DFT results

## intermetallic MnFe₂Ni₉ in P3̄m1, No. 164, uniaxial strain ε = +3% along [112̄0]
DFT (PBEsol) results
net magnetic moment μ: 1.2 μB per atom

## MgCr₂Te₄ (magnesium chromium telluride) in Fd3̄m, No. 227, under 5 GPa
WC results
net magnetic moment μ: 0.9 μB per atom

## intermetallic CoAg in Cmmm, No. 65
DFT (PBE) results
net magnetic moment μ: 0.8 μB per atom

## L10 NiFe, ε_biax = -2% in the (001) plane
RPBE results
net magnetic moment μ: 1.6 μB per atom
observed: unstrained Fe0.5Ni0.5 (alloy, Fm-3m): saturation moment per atom 1.56 μB (single crystal, 300 K, disordered, volume magnetization)